Computed values

intermetallic ScRu3Ga2 (Cmmm) | r2SCAN meta-GGA | Sc-site Vzz -1.10 ×10²¹ V/m² | asymmetry parameter of the electric field gradient at Sc 0.71 | magnitude of the Sc quadrupole coupling constant 5.83 MHz | highest ν_NQR(Sc) 1.18 MHz | Ga-site Vzz -2.18 ×10²¹ V/m² | asymmetry parameter of the electric field gradient at Ga 0.51
MgRu2Sb2 (magnesium ruthenium antimonide) (I4/mmm) | r2SCAN meta-GGA | Mg-site Vzz -0.73 ×10²¹ V/m² | asymmetry parameter of the electric field gradient at Mg 0.00 | magnitude of the Mg quadrupole coupling constant 3.49 MHz | highest ν_NQR(Mg) 1.05 MHz | Ru-site Vzz -0.41 ×10²¹ V/m² | asymmetry parameter of the electric field gradient at Ru 0.00
CaFe3Si4O12 (C2) | r²SCAN+U | Ca-site Vzz -4.44 ×10²¹ V/m² | asymmetry parameter of the electric field gradient at Ca 0.84 | magnitude of the Ca quadrupole coupling constant 4.38 MHz | highest ν_NQR(Ca) 0.867 MHz
Na4Rh3IrS8 (sodium rhodium iridium sulfide) (R-3m) | r2SCAN meta-GGA | Rh-site Vzz 3.54 ×10²¹ V/m² | asymmetry parameter of the electric field gradient at Rh 0.10
C2H6Ag2N12 (C2/c) | r²SCAN+rVV10 | Ag-site Vzz 12.1 ×10²¹ V/m² | asymmetry parameter of the electric field gradient at Ag 0.77 | C-site Vzz -0.71 ×10²¹ V/m² | asymmetry parameter of the electric field gradient at C 0.75
ScZr5C6 (scandium zirconium carbide) (C2/m) | r2SCAN meta-GGA | Sc-site Vzz 0.09 ×10²¹ V/m² | asymmetry parameter of the electric field gradient at Sc 0.02 | magnitude of the Sc quadrupole coupling constant 0.487 MHz | highest ν_NQR(Sc) 0.104 MHz
BaGdAgSe2S (Cmcm) | r²SCAN+rVV10 | Gd-site Vzz 4.62 ×10²¹ V/m² | asymmetry parameter of the electric field gradient at Gd 0.42 | magnitude of the Gd quadrupole coupling constant 142 MHz | highest ν_NQR(Gd) 73.0 MHz | Se-site Vzz 10.3 ×10²¹ V/m² | asymmetry parameter of the electric field gradient at Se 0.09
TiCo4Ga5 (P4/mmm) | r2SCAN meta-GGA | Ti-site Vzz 3.09 ×10²¹ V/m² | asymmetry parameter of the electric field gradient at Ti 0.26 | magnitude of the Ti quadrupole coupling constant 18.5 MHz | highest ν_NQR(Ti) 3.93 MHz
LiNdTi2O6 (lithium neodymium titanium oxide) (Pmc2_1) | r2SCAN meta-GGA | Li-site Vzz -0.128 ×10²¹ V/m² | asymmetry parameter of the electric field gradient at Li 0.65 | magnitude of the Li quadrupole coupling constant 0.124 MHz | highest ν_NQR(Li) 0.066 MHz | Ti-site Vzz 2.68 ×10²¹ V/m² | asymmetry parameter of the electric field gradient at Ti 0.39
Sr3SF3 (R-3) | r2SCAN meta-GGA | Sr-site Vzz 2.42 ×10²¹ V/m² | asymmetry parameter of the electric field gradient at Sr 0.46 | magnitude of the Sr quadrupole coupling constant 17.8 MHz | highest ν_NQR(Sr) 2.92 MHz | S-site Vzz 0.91 ×10²¹ V/m² | asymmetry parameter of the electric field gradient at S 0.00
Na3Tl4AgCl8 (sodium thallium silver chloride) (R-3m) | r²SCAN+rVV10 | Na-site Vzz 0.22 ×10²¹ V/m² | asymmetry parameter of the electric field gradient at Na 0.06 | magnitude of the Na quadrupole coupling constant 0.555 MHz | highest ν_NQR(Na) 0.278 MHz | Ag-site Vzz 1.35 ×10²¹ V/m² | asymmetry parameter of the electric field gradient at Ag 0.00
intermetallic SrMg3Pt (P2_1/m) | r2SCAN meta-GGA | Sr-site Vzz 4.66 ×10²¹ V/m² | asymmetry parameter of the electric field gradient at Sr 0.85 | magnitude of the Sr quadrupole coupling constant 34.4 MHz | highest ν_NQR(Sr) 5.38 MHz
Y3Bi2Se (yttrium bismuth selenide) (P-3m1) | r²SCAN+rVV10 | Bi-site Vzz 3.16 ×10²¹ V/m² | asymmetry parameter of the electric field gradient at Bi 0.00 | magnitude of the Bi quadrupole coupling constant 32.3 MHz | highest ν_NQR(Bi) 5.38 MHz | Se-site Vzz -5.09 ×10²¹ V/m² | asymmetry parameter of the electric field gradient at Se 0.00
CsBe2VF8 (cesium beryllium vanadium fluoride) (R-3) | r²SCAN+U | Cs-site Vzz 9.75 ×10²¹ V/m² | asymmetry parameter of the electric field gradient at Cs 0.00 | magnitude of the Cs quadrupole coupling constant 0.808 MHz | highest ν_NQR(Cs) 0.173 MHz | Be-site Vzz -0.39 ×10²¹ V/m² | asymmetry parameter of the electric field gradient at Be 0.00
SrMnNiP2 (strontium manganese nickel phosphide) (I-4m2) | r2SCAN meta-GGA | Sr-site Vzz -1.55 ×10²¹ V/m² | asymmetry parameter of the electric field gradient at Sr 0.00 | magnitude of the Sr quadrupole coupling constant 11.4 MHz | highest ν_NQR(Sr) 1.90 MHz | Mn-site Vzz 3.57 ×10²¹ V/m² | asymmetry parameter of the electric field gradient at Mn 0.00
NaCdAlF6 (sodium cadmium aluminum fluoride) (Pnma) | r2SCAN meta-GGA | Al-site Vzz 1.48 ×10²¹ V/m² | asymmetry parameter of the electric field gradient at Al 0.85 | magnitude of the Al quadrupole coupling constant 5.26 MHz | highest ν_NQR(Al) 1.43 MHz
Fr2HgSe2 (francium mercury selenide) (Pbam) | r²SCAN+rVV10 | Fr-site Vzz 17.8 ×10²¹ V/m² | asymmetry parameter of the electric field gradient at Fr 0.19 | Se-site Vzz 35.7 ×10²¹ V/m² | asymmetry parameter of the electric field gradient at Se 0.02
BiCuNiSe3 (bismuth copper nickel selenide) (P2_12_12_1) | r2SCAN meta-GGA | Bi-site Vzz -24.3 ×10²¹ V/m² | asymmetry parameter of the electric field gradient at Bi 0.99 | magnitude of the Bi quadrupole coupling constant 248 MHz | highest ν_NQR(Bi) 37.8 MHz | Cu-site Vzz 2.62 ×10²¹ V/m² | asymmetry parameter of the electric field gradient at Cu 0.10
CaIrInGa (C2/m) | r2SCAN meta-GGA | Ca-site Vzz -3.70 ×10²¹ V/m² | asymmetry parameter of the electric field gradient at Ca 0.79 | magnitude of the Ca quadrupole coupling constant 3.65 MHz | highest ν_NQR(Ca) 0.730 MHz | In-site Vzz -8.65 ×10²¹ V/m² | asymmetry parameter of the electric field gradient at In 0.78
Cd(NH3)2Br2 (C2/m) | r²SCAN+rVV10 | Br-site Vzz -11.2 ×10²¹ V/m² | asymmetry parameter of the electric field gradient at Br 0.23 | magnitude of the Br quadrupole coupling constant 83.5 MHz | highest ν_NQR(Br) 42.1 MHz
intermetallic Ca2SnBi (P4/mmm) | r²SCAN+rVV10 | Bi-site Vzz -56.3 ×10²¹ V/m² | asymmetry parameter of the electric field gradient at Bi 0.00 | magnitude of the Bi quadrupole coupling constant 575 MHz | highest ν_NQR(Bi) 95.8 MHz
Tl3AcBi2Te6 (C2/m) | r²SCAN+rVV10 | Bi-site Vzz -5.27 ×10²¹ V/m² | asymmetry parameter of the electric field gradient at Bi 0.45 | magnitude of the Bi quadrupole coupling constant 53.8 MHz | highest ν_NQR(Bi) 8.81 MHz | Ac-site Vzz 6.37 ×10²¹ V/m² | asymmetry parameter of the electric field gradient at Ac 0.55
Sr2NpO5(OH) (P1) | r2SCAN meta-GGA | Np-site Vzz 58.5 ×10²¹ V/m² | asymmetry parameter of the electric field gradient at Np 0.92 | H-site Vzz 3.58 ×10²¹ V/m² | asymmetry parameter of the electric field gradient at H 0.03 | magnitude of the H quadrupole coupling constant 0.247 MHz | highest ν_NQR(H) 0.187 MHz
CsRb4H5 (Immm) | r²SCAN+rVV10 | Cs-site Vzz 4.51 ×10²¹ V/m² | asymmetry parameter of the electric field gradient at Cs 0.36 | magnitude of the Cs quadrupole coupling constant 0.374 MHz | highest ν_NQR(Cs) 0.079 MHz